DFT results

- Pb2AlOsO6 [Fm-3m], (211) surface: r2SCAN specific surface energy 1.00 J/m²
- L21 HfCo2Si, double counting: fixed, kelvin: 600: r²SCAN+DMFT at 600 K with a fixed double counting DMFT magnetic-ion character of the band-edge states (lesser of the two edge values, 0 if there is no gap or a broad band defines it) 0.00 %